First-principles data

- orthorhombic SrCu₃Al₂ in No. 63: r²SCAN first-neighbor distance r(Cu–Al) 2.49 angstrom, dNN(Cu–Cu) 2.52 angstrom, first-neighbor distance r(Sr–Cu) 3.17 angstrom
- FrLiMoO4 in F-43m: r2SCAN+U first-neighbor distance r(Mo–O) 1.76 angstrom, first-neighbor distance r(Li–O) 1.89 angstrom, first-neighbor distance r(Fr–O) 3.51 angstrom
- orthorhombic ordered PdSn₀.₅Si₀.₅ in No. 31: r²SCAN first-neighbor distance r(Pd–Si) 2.45 angstrom, first-neighbor distance r(Pd–Sn) 2.71 angstrom
- tetragonal CaPd₄Ga₂ in No. 136: r²SCAN first-neighbor distance r(Pd–Ga) 2.53 angstrom, first-neighbor distance r(Ca–Ga) 3.04 angstrom